Calculated properties

a-InGaZnO4, H atom (neighbours In at 1.80 Å (which has 4 O), Zn at 1.93 Å (4 O); nearest O at 2.69 and 2.73 Å) at an O vacancy holding one H (charge -1; as H on metal; the missing O was bonded to 2 In and 2 Zn; nearest metals In at 2.0 Å, Zn at 2.0 Å, In at 2.5 Å, Zn at 2.8 Å and Ga at 3.6 Å) by r2SCAN (remark: such values missed their lab check, which had only other elements; a learned potential made the glass; it may ionize in a larger cell; metals trap two of the electrons, and in HSE06 such forms are almost never as stable as charge +1) → quadrupole coupling C_Q of ²H 0.047 MHz, field-gradient asymmetry η 0.38